{"compound": "β-diniobium nitride (10-10) surface", "system": "18.2 Å film", "method": "PET-OMAD-S (machine-learned potential)", "surface energy [J/m2]": 2.61}
{"compound": "Al4TeSSe2", "space_group": "P3m1", "method": "r²SCAN+D4", "mean electron mass [m_e]": 0.48}
{"compound": "GaN (gallium nitride)", "system": "(10-10) surface plane, 8.4 Å film", "method": "DFT-PBE", "ionization energy [eV]": 5.66, "observed": "GaN (P63mc): ionisation energy 7.5 eV (p-type; sum of electron affinity and band gap)"}
{"compound": "Sb2Te3", "space_group": "Pnma", "system": "sheet, 1 layer", "method": "PET-OMat-S+D3(BJ) (machine-learned potential)", "cleavage energy [J/m2]": 0.43}
{"compound": "β-Si3N4", "space_group": "P63/m", "system": "(0001) surface, 4.4 Å film", "method": "DFT-PBE", "electron affinity [eV]": 4.53, "observed": "Si3N4 (amorphous): electron affinity 2.1 eV"}
{"compound": "W2SSe3", "space_group": "P3m1", "system": "selenium-site chlorine (ClSe) (site 1 of 3), 1 in 12", "method": "PBE+D3(BJ)", "theoretical widest gap near the Fermi level [eV]": 0.634, "theoretical gap between filled and empty levels [eV]": 0.000}
{"compound": "Ba5SrPbSnO2", "space_group": "P4/mmm", "method": "PBE0", "remark": "doubtful: it includes the strain energy of another functional's geometry", "energy of mixing from Sr6PbSnO2 and Ba6PbSnO2 in the P4/mmm structure [meV/atom]": 4.739}
{"compound": "NbGe2", "space_group": "P6222", "method": "PET-MAD-S 1.6 (machine-learned potential)", "shear modulus (Hill average) [GPa]": 115.7, "Young's modulus (Hill average) [GPa]": 271.3, "elastic constant C11 [GPa]": 266.0, "elastic constant C12 [GPa]": 38.19, "elastic constant C13 [GPa]": 76.48, "elastic constant C33 [GPa]": 347.6}
{"compound": "LaAlO3", "space_group": "I4/mcm", "system": "neutral Al vacancy, 40-atom cell, from the pure elements", "method": "MACE-MPA-0+D3(BJ) (machine-learned potential)", "defect formation energy [eV]": 11.53}
{"compound": "NiAs-type nickel bismuthide (10-10) surface", "space_group": "P6_3/mmc", "system": "14.2 Å film", "method": "DFT-r2SCAN", "remark": "doubtful: the k-mesh, or the interpolation on it, may be too coarse", "density of states within about 0.2 eV of the Fermi level [states/eV per atom]": 0.687}
{"compound": "ZrTaC2 (11-20) surface", "space_group": "R-3m", "system": "8.0 Å film", "method": "DFT (LDA)", "work function [eV]": 3.56}
{"compound": "SiC (silicon carbide)", "space_group": "I-4m2", "system": "carbon-site phosphorus (PC), under +1% of biaxial strain in the (001) plane, 1 in 16", "method": "mBJ", "remark": "doubtful", "net spin moment of the cell [μB]": 0.336, "largest spin moment on one atom [μB]": 0.003}
{"compound": "Ba3TiO5", "space_group": "I4/mcm", "system": "neutral Ti vacancy, 36-atom cell", "method": "AM05", "net spin moment of the cell [μB]": 4, "largest spin moment on one atom [μB]": 0.534}
{"compound": "ScZnAlO4 (11-20) surface", "space_group": "R3m", "system": "8.0 Å film", "method": "DFT-PBEsol", "surface energy [J/m2]": 1.23}
{"compound": "InTe", "space_group": "R3m", "system": "sheet, 1 layer", "method": "PBE+D3(BJ)", "electron affinity [eV]": 3.86}
{"compound": "V3MoCo4Si4", "space_group": "P-43m", "method": "DFT-PBE", "remark": "doubtful", "density of states within about 0.4 eV of the Fermi level [states/eV per atom]": 0.434}
{"compound": "In2SeS", "system": "two-dimensional crystal", "method": "DFT-PBE", "remark": "doubtful", "electron affinity [eV]": 4.24}
{"compound": "AlGa3As2P2", "space_group": "Cmm2", "method": "PET-MAD-S 1.6 (machine-learned potential)", "volume [Å³/atom]": 21.6}
{"compound": "Al8C4S3O", "space_group": "R3m", "method": "MACE-MPA-0 (machine-learned potential)", "shear modulus (Hill average) [GPa]": 49.42, "Young's modulus (Hill average) [GPa]": 125.1, "elastic constant C11 [GPa]": 219.1, "elastic constant C12 [GPa]": 89.14, "elastic constant C13 [GPa]": 31.43, "elastic constant C33 [GPa]": 118.9}
{"compound": "C54 titanium digermanide (001) surface", "system": "8.7 Å film", "method": "PET-OMat-S (machine-learned potential)", "surface energy [J/m2]": 1.32}
{"compound": "2H-gallium phosphide (11-20) surface", "system": "5.8 Å film", "method": "PBEsol+D3(BJ)", "ionization energy [eV]": 5.69, "observed": "GaP (F-43m): ionisation energy 5.86 eV"}
{"compound": "In3NAs2 (100) surface", "space_group": "I-4m2", "system": "6.1 Å film", "method": "DFT-r2SCAN", "surface energy [J/m2]": 0.68}
{"compound": "MgSn5O6", "space_group": "Pmm2", "method": "PBE+D3(BJ)", "volume [Å³/atom]": 17.4}
{"compound": "Sn3S2Se4", "space_group": "Cm", "method": "PBE+D3(BJ)", "mean electron mass [m_e]": 0.29}